DFT results

r2SCAN+rVV10 gives Au5SiP [P4/mmm] an enthalpy of formation of 0.3 eV/atom. HSE gives Mo2GeN [P63/mmc] an enthalpy of formation of 0.0 eV/atom.